First-principles data

Within HSE06, monoclinic Ca3AlGaAs4 (C2, No. 5) (remark: doubtful: it includes the strain energy of another functional's geometry) is found to have a mixing enthalpy with respect to C2/c Ca3Al2As4 and C2/c Ca3Ga2As4 of 0.138 meV per atom.